Within PBEsol ΔSCF on HSE06 geometries, a Si atom (bonded to 3 O at 1.62 to 1.63 Å and 1 Si at 2.38 Å; 1.3 Å from the defect's centre; 6.0 Å into the amorphous SiO2 from the interface) at an O vacancy (charge 0; 5.1 Å into the amorphous SiO2 from the interface) in a stack of Si(111) with an overlayer of SiO2 (remark: atoms' shifts narrowly missed their lab check; one small model of the interface; the frozen core made Si's shifts 12% too large in test molecules; includes this model's interface dipole) is found to have a BE(Si 2p) − mean BE(Si 2p inside defect-free Si) of 2.89 eV, an initial-state term of the Si 2p XPS chemical shift, measured from the mean peak position within the Si layer of the defect-free model of 1.04 eV and a core-hole relaxation contribution to the Si 2p photoelectron binding-energy shift, with zero at the mean line inside the defect-free silicon of 1.85 eV.